{"compound": "rhombohedral aluminum carbide", "system": "anion: C", "method": "DFT (r2SCAN)", "energy change on hydrolysis to give CH4 [eV per H₂O]": -3.09}